DFT results

Within PET-OMAD-S (machine-learned potential), the barium indium tin hydride BaInSnH in P3m1 is found to have a shear modulus (Hill average) of 22.94 GPa, a Young's modulus (Hill average) of 56.95 GPa, an elastic constant C11 of 87.24 GPa, an elastic constant C12 of 29.27 GPa, an elastic constant C13 of 22.20 GPa and an elastic constant C33 of 38.29 GPa.
Within PET-MAD-S 1.6+D3(BJ) (machine-learned potential), Al2 S1 Se1 in R3m is found to have a shear modulus (Hill average) of 14.56 GPa, a Young's modulus (Hill average) of 36.19 GPa, an elastic constant C11 of 108.6 GPa, an elastic constant C12 of 29.71 GPa, an elastic constant C13 of 6.24 GPa and an elastic constant C33 of 12.57 GPa.
Within MACE-MPA-0 (machine-learned potential), the Ta-Zn-Al compound TaZn6Al in P4/mmm is found to have a shear modulus (Hill average) of 35.25 GPa, a Young's modulus (Hill average) of 94.52 GPa, an elastic constant C11 of 148.0 GPa, an elastic constant C12 of 86.77 GPa, an elastic constant C13 of 72.95 GPa and an elastic constant C33 of 132.3 GPa.
CaSc2O4 (calcium scandium oxide) in Fd-3m was studied in PET-MAD-S 1.6 (machine-learned potential), where its shear modulus (Hill average) equals 53.88 GPa, its Young's modulus (Hill average) equals 142.9 GPa, its elastic constant C11 equals 177.9 GPa, its elastic constant C12 equals 117.0 GPa, its elastic constant C44 equals 78.86 GPa and its Poisson's ratio (Hill average) equals 0.327.
Within PET-OMat-S (machine-learned potential), the rhodium aluminum fluoride RhAlF6 in R-3 is found to have a shear modulus (Hill average) of 45.64 GPa, a Young's modulus (Hill average) of 102.9 GPa, an elastic constant C11 of 95.71 GPa, an elastic constant C12 of -10.84 GPa, an elastic constant C13 of 39.47 GPa and an elastic constant C33 of 120.5 GPa.
Within SevenNet-0 (machine-learned potential), the potassium thallium tantalum oxide KTl2TaO4 in Cm is found to have a shear modulus (Hill average) of 5.66 GPa, a Young's modulus (Hill average) of 15.50 GPa, a Poisson's ratio (Hill average) of 0.371, a longitudinal speed of sound in a polycrystal of 2.062 km/s, a transverse speed of sound in a polycrystal of 0.935 km/s and an elastic Debye temperature of 111.6 K.
TiV2Sb in Ama2 was studied in PET-OMat-S (machine-learned potential), where its shear modulus (Hill average) equals 52.96 GPa, its Young's modulus (Hill average) equals 140.9 GPa, its Poisson's ratio (Hill average) equals 0.330, its longitudinal speed of sound in a polycrystal equals 5.426 km/s, its transverse speed of sound in a polycrystal equals 2.731 km/s and its elastic Debye temperature equals 362.8 K.
C1 O6 Sr2 W1 in P-1 was studied in r2SCAN, where its shear modulus (Hill average) equals 45.30 GPa, its Young's modulus (Hill average) equals 122.3 GPa, its Poisson's ratio (Hill average) equals 0.350, its longitudinal speed of sound in a polycrystal equals 5.544 km/s and its transverse speed of sound in a polycrystal equals 2.660 km/s.
the molybdenum indium oxide MoInO4 in I41md was studied in PET-OMat-S (machine-learned potential), where its shear modulus (Hill average) equals 68.20 GPa, its Young's modulus (Hill average) equals 181.1 GPa, its elastic constant C11 equals 344.3 GPa, its elastic constant C12 equals 32.58 GPa, its elastic constant C13 equals 128.4 GPa and its elastic constant C33 equals 314.1 GPa.
Within MACE-MPA-0 (machine-learned potential), the cerium zirconium palladium antimonide CeZrPd2Sb2 in P-3m1 (remark: not the ground state) is found to have a shear modulus (Hill average) of 38.41 GPa, a Young's modulus (Hill average) of 101.2 GPa, an elastic constant C11 of 179.7 GPa, an elastic constant C12 of 76.77 GPa, an elastic constant C13 of 67.95 GPa and an elastic constant C33 of 94.72 GPa.
Br1 Ga2 I3 in C2 was studied in PET-OMat-S+D3(BJ) (machine-learned potential), where its shear modulus (Hill average) equals 3.92 GPa, its Young's modulus (Hill average) equals 10.37 GPa, its highest zone-centre vibration of the computed cell equals 281.6 cm⁻¹, its energy of mixing from GaI2 and GaBr2 in the C2/m structure equals 6.789 meV/atom and its Poisson's ratio (Hill average) equals 0.321.
the Pt-Au-Cu compound PtAu2Cu9 in P-3m1 was studied in EAM (force field), where its shear modulus (Hill average) equals 31.91 GPa, its Young's modulus (Hill average) equals 86.53 GPa, its elastic constant C11 equals 162.8 GPa, its elastic constant C12 equals 76.23 GPa, its elastic constant C13 equals 60.55 GPa and its elastic constant C33 equals 179.3 GPa.
Within MACE-MPA-0 (machine-learned potential), Ga7As4Sb3 in R3m is found to have a shear modulus (Hill average) of 26.04 GPa, a Young's modulus (Hill average) of 66.58 GPa, an elastic constant C11 of 91.09 GPa, an elastic constant C12 of 32.01 GPa, an elastic constant C13 of 25.41 GPa and an elastic constant C33 of 103.1 GPa.
Within SevenNet-0 (machine-learned potential), SiTiN2O in I4mm is found to have a shear modulus (Hill average) of 49.51 GPa, a Young's modulus (Hill average) of 136.3 GPa, an elastic constant C11 of 237.5 GPa, an elastic constant C12 of 208.9 GPa, an elastic constant C13 of 123.5 GPa and an elastic constant C33 of 271.7 GPa.
Within MACE-MPA-0 (machine-learned potential), Ni2 O7 P1 Ta1 in Cm (remark: not the ground state) is found to have a shear modulus (Hill average) of 49.83 GPa, a Young's modulus (Hill average) of 130.9 GPa, a Poisson's ratio (Hill average) of 0.314, a longitudinal speed of sound in a polycrystal of 5.805 km/s, a transverse speed of sound in a polycrystal of 3.023 km/s and an elastic Debye temperature of 437.2 K.
Hg2 S3 Se2 Zn3 in R3m was studied in Stillinger-Weber (force field), where its shear modulus (Hill average) equals 25.76 GPa, its Young's modulus (Hill average) equals 69.19 GPa, its elastic constant C11 equals 103.5 GPa, its elastic constant C12 equals 55.72 GPa, its elastic constant C13 equals 55.24 GPa and its elastic constant C33 equals 123.7 GPa.